| Crystal | System | Functional | Ground-state q_Bader(Ga) [e] | Defect-induced change in the Bader charge on gallium [e] |
|---|---|---|---|---|
| zinc-blende gallium phosphide | point defect In_Ga, charge 0, atom: Ga with 4 P at 2.35 to 2.36 Å, 3.9 Å from the defect | r²SCAN | 0.80 | 0.00 |